- Li2AuTaSe2S2 (space group Fmm2): HSE06 density 5.419 g/cm³, mean distance to the nearest neighbour 2.383 Å, lattice constant a 8.080 Å, lattice constant b 8.149 Å, lattice constant c 11.43 Å, mean distance from the Au site to its 4 nearest neighbours 2.584 Å
- Ta2NbC3 (space group I4/mmm): r2SCAN density 12.14 g/cm³, mean distance to the nearest neighbour 2.217 Å
- FeB2 (space group R-3m): r2SCAN density 5.736 g/cm³, mean distance to the nearest neighbour 1.868 Å, lattice constant a 2.991 Å, lattice constant c 17.37 Å, mean distance from the Fe site to its 10 nearest neighbours 2.127 Å
- YIn2AlN4 (space group I4/mmm): r2SCAN density 6.805 g/cm³, mean distance to the nearest neighbour 2.148 Å, lattice constant a 4.694 Å, lattice constant c 8.894 Å, mean distance from the Y site to its 6 nearest neighbours 2.386 Å
- Pb2NaCuS2F2 (space group P-4m2): r2SCAN density 6.827 g/cm³, mean distance to the nearest neighbour 2.535 Å, lattice constant a 4.070 Å, lattice constant c 8.853 Å, mean distance from the Na site to its 8 nearest neighbours 2.710 Å
- ZrTaAl (space group P6_3/mmc): r2SCAN density 8.900 g/cm³, mean distance to the nearest neighbour 2.780 Å, lattice constant a 4.791 Å, lattice constant c 5.615 Å, mean distance from the Zr site to its 11 nearest neighbours 2.957 Å
- In7AlP8 (space group Pmm2): PBEsol density 5.455 g/cm³, mean distance to the nearest neighbour 2.510 Å, lattice constant a 5.093 Å, lattice constant b 5.185 Å, lattice constant c 12.43 Å, mean distance from the P site to its 8 nearest neighbours 2.938 Å
- BiInS3 (space group R3m): HSE06+D3 density 5.728 g/cm³, mean distance to the nearest neighbour 2.649 Å, lattice constant a 3.896 Å, lattice constant c 27.79 Å, mean distance from the S site to its first shell of neighbours 2.747 Å
- Cu2GaAlS4 (space group Ama2): HSE06 density 3.868 g/cm³, mean distance to the nearest neighbour 2.247 Å, lattice constant a 7.562 Å, lattice constant b 7.543 Å, lattice constant c 10.60 Å
- K3AlF6 (space group I4/m): HSE06 density 2.718 g/cm³, mean distance to the nearest neighbour 2.074 Å, lattice constant a 6.016 Å, lattice constant c 8.720 Å, mean distance from the K site to its first shell of neighbours 2.794 Å
- Ti2Cu3Ni (space group Cmmm): PBEsol density 7.520 g/cm³, mean distance to the nearest neighbour 2.500 Å, lattice constant a 3.825 Å, lattice constant b 9.971 Å, lattice constant c 3.996 Å, mean distance from the Ni site to its 8 nearest neighbours 2.533 Å
- Cu3Co5 (space group Pmm2): PBEsol density 9.373 g/cm³, mean distance to the nearest neighbour 2.418 Å, lattice constant a 2.446 Å, lattice constant b 8.083 Å, lattice constant c 4.349 Å, mean distance from the Cu site to its 12 nearest neighbours 2.487 Å
- Hf4NbN4 (space group I4/m): r2SCAN density 12.67 g/cm³, mean distance to the nearest neighbour 2.213 Å, lattice constant a 7.049 Å, lattice constant c 4.551 Å, mean distance from the Nb site to its 4 nearest neighbours 2.255 Å
- Ba2PVN4 (space group P4mm): PBEsol density 5.821 g/cm³, mean distance to the nearest neighbour 2.049 Å, lattice constant a 3.938 Å, lattice constant c 7.589 Å, mean distance from the P site to its 5 nearest neighbours 1.980 Å
- CoCu4 (space group P42/m): PBEsol density 9.322 g/cm³, mean distance to the nearest neighbour 2.454 Å, lattice constant a 5.605 Å, lattice constant c 7.103 Å, mean distance from the Co site to its 12 nearest neighbours 2.502 Å
- Fe8GaN4 (space group I4/m): r2SCAN density 7.462 g/cm³, mean distance to the nearest neighbour 1.947 Å, lattice constant a 9.472 Å, lattice constant c 2.840 Å, mean distance from the Fe site to its 3 nearest neighbours 1.939 Å